Simulation summary

Task: estimate the PBE+D3(BJ) result for vanadium(IV) sulfide (P-3m1) (at the lattice parameters of SnS2).
Answer: lowest optical-branch frequency at the BZ center (negative for an imaginary mode) -199.3 cm^-1